Simulation summary

Crystal	Space group	System	Method	Remark	Result
rutile SnO2	P42/mnm	Ga on Sn's site next to Ga on Sn's site, charge -1, spin 1/2, about Cs symmetry	r2SCAN on HSE06 geometries	-	integrated spin density summed over all Ga sites -0.01 electrons; integrated spin density summed over all O sites 1.03 electrons; integrated spin density summed over all Sn sites -0.01 electrons
zircon-type hafnium silicate	-	interstitial H adjacent to an Al atom occupying a Si lattice site (H_{i}–Al_{Si}), ground-state structure at each charge state q	HSEsol	the pair may not be bound; not checked against measurements	lowest of the three principal elastic dipole components, charge -2, Fermi level pinned to the VBM (positive = lattice dilation) 6.8 eV; intermediate principal value of the force dipole tensor (elastic dipole, positive for dilation of the crystal) in the -2 charge state, EF at the valence band top 10.5 eV; highest elastic dipole principal value for the defect with charge -2, Fermi level at the top of the valence band (expansion positive) 27.2 eV
NbC (niobium carbide)	Fm-3m, cubic	Ga diffusion by exchange with a vacancy, replacing niobium, with a niobium-site vacancy as its partner	r2SCAN meta-GGA	this method missed its lab check	extrinsic diffusion activation energy (fixed vacancy concentration) 4.19 eV
Pt2Si	I4/mmm	free-standing 1.83 nm thick (112) film, 9 atomic layers, 300 K, current along [11-1]	r2SCAN meta-GGA	not checked against measurements	ballistic Landauer conductance per width 12.2 G₀/nm; specific ballistic conductance Gb/A 0.514 ×10¹⁵ S/m²; bulk-normalized ballistic conductance per area 0.639; conductivity ratio σ/σ_bulk assuming equal, constant relaxation times 0.433
InP (indium phosphide)	F-43m, cubic	ordered alloy formed by replacing 1 out of every 8 In atoms with Mn, In7MnP8 (F-43m), uncharged cell, stretched in the [111] direction with all other strains free to relax	r2SCAN meta-GGA	not checked against measurements; earlier instabilities weren't tested	ideal tensile strength (first maximum of the true stress) 13.0 GPa; engineering strain corresponding to the ideal tensile strength 17.5 %; change in ideal tensile strength relative to the pure host 3.0 %
MFM capacitor at V = 0 (film: Pca21 Hf0.5Zr0.5O2 (001), both electrodes: Ni (111))	-	film of 8 cation layers, cation-ordered alloy, lattice-matched fcc Ni, sharp interfaces and one domain, cubic fluorite as the P = 0 reference, at the interface into which the polarization points	r2SCAN+rVV10	not checked against measurements	interfacial O–Ni contact density (O in the film, Ni in the electrode) 8.8 per nm²; closest O(film)···Ni(electrode) contact 2.02 angstrom; interatomic distance averaged over O(film)···Ni(electrode) contacts 2.06 angstrom; interfacial Zr–Ni contact density (Zr in the film, Ni in the electrode) 20.2 per nm²; closest Zr(film)···Ni(electrode) contact 2.52 angstrom; interatomic distance averaged over Zr(film)···Ni(electrode) contacts 3.09 angstrom
low-density a-InGaZnO4 model with ρ = 5.24 g·cm⁻³	-	O atom (of a hydroxyl; neighbours Zn at 2.03 Å (which has 4 O), Zn at 2.12 Å (5 O), In at 2.37 Å (5 O); H at 0.968 Å; 0.97 Å from the defect) at interstitial H (charge -1; as a hydroxyl; nearest metals Zn at 2.5 Å, Zn at 2.6 Å, In at 2.8 Å, Ga at 2.9 Å and Zn at 3.1 Å)	r2SCAN ΔSCF	a learned potential made the glass; the structure isn't a minimum in HSE06; metals trap two of the electrons, and in HSE06 such forms are almost never as stable as charge +1; without the cell's charged background, about 0.2 eV higher per unit of positive charge	oxygen 1s core-level binding energy minus its mean value in the film without defects 1.62 eV
PDMAT precursor on a clean Cu(100) surface	-	intact molecule, surface coverage 0.99 nm^-2	r2SCAN+rVV10	this method missed its lab check	adsorption energy E_ads (negative = exothermic) -1.36 eV
Ge(110) with a monolayer of H (one on each outermost Ge atom)	-	etch step (*Ge)(*GeH)2Ge• + CF4(g) → (*Ge)(*GeH)2GeF + CF3(g) (the dangling bond taking F from CF4), computational cell spanning 1.36 nm² in the surface plane	r2SCAN+rVV10	-	ΔE_ZPE, adsorbed reactant to TS -0.08 eV; zero-point correction to the barrier measured from the separated reactants -0.07 eV; ΔZPE_ads (before reaction) 0.01 eV; zero-point contribution to ΔE_rxn from separated reactants to separated products -0.07 eV
Se substituted for the threefold-coordinated N of a dangling bond backed by three Ga, near the Al2SiO5/GaN(0001) interface	-	1.2 Å inside GaN from interface 2, Al2SiO5/GaN on the (000-1) N face	r2SCAN meta-GGA	one site in one model; shallow levels aren't counted; includes a wider rearrangement of the stack; the carrier is trapped on other atoms nearby	stable charge state at the VBM of GaN 1 e; stable charge state at the CBM of GaN 0.00 e
otherwise clean GaN(10-10) under −1.5% in-plane strain	-	reaction NH3(g) + CH3* → NH2* + CH4(g) (exchange with a surface group; the molecule's H atom bonds to the surface group's C atom, and the rest of the molecule stays on the surface) at a surface Ga atom, H adsorbed on a neighbouring N atom, 1.28 nm² slab cell	ωB97M-V//r2SCAN+rVV10	not checked against measurements; a higher saddle may lie on the way; the barrier may be largely the molecule's release from another site; the saddle covers only a later part of the step	surface reaction barrier from the adsorbed reactant, E_act 1.67 eV; ΔE‡ measured from the infinitely separated reactants -0.03 eV
[CH3][N]1[Si]2[N]([CH3])[C]12[CH3] adsorbed on Ni/Si-terminated NiSi(010) (axes b < a < c)	-	-	rev-vdW-DF2	-	shortest Si-Ni distance (adsorbate Si, surface Ni) 2.23 angstrom; minimum Si-Si bond length between adsorbate and surface 2.37 angstrom; longest intra-adsorbate C-N bond length 1.44 angstrom; longest intra-adsorbate N-Si bond length 1.89 angstrom; Si–C bond distance in the adsorbate 2.34 angstrom; carbon–carbon bond length in the adsorbate 1.49 angstrom
a-In–Ga–Zn–O with cation ratio In:Ga:Zn = 1:3:6	-	Zn atom (bonded to 4 O at 2.00 to 2.11 Å), defect-free quenched configuration #5	HSE06 on r2SCAN geometries	such values missed their lab check; a learned potential made the glass	⁶⁷Zn quadrupolar coupling constant C_Q 25.3 MHz
rhombohedral yttrium oxyfluoride	-	Au atom occupying an Y lattice site (Au_{Y}), using elemental reference phases for the atomic chemical potentials	r2SCAN with HSE06 band edges	not checked against measurements	midgap formation energy 10.87 eV; favored charge state for the Fermi level at the gap center -2 e
Hf(CpH)(NH2)Cp adsorbed on Hf/N-terminated HfN(100)	-	-	rev-vdW-DF2	-	shortest Hf-N distance (adsorbate Hf, surface N) 2.28 angstrom; minimum Hf-Hf bond length between adsorbate and surface 3.24 angstrom; shortest C-Hf distance (adsorbate C, surface Hf) 2.40 angstrom; shortest H-Hf distance (adsorbate H, surface Hf) 2.25 angstrom; shortest N-Hf distance (adsorbate N, surface Hf) 2.23 angstrom; longest intra-adsorbate Hf-C bond length 2.58 angstrom
bare θ-TaN(0001), ending in Ta	-	ordered monolayer of the amine C12H27N (R-NH2 → RNH2*, R = dodecyl), 5.38 molecules per nm², 2 per cell	rev-vdW-DF2	this kind of calculation missed its lab check	monolayer thickness d between the uppermost atoms of the uncoated substrate and of the molecules, neglecting H 16.2 angstrom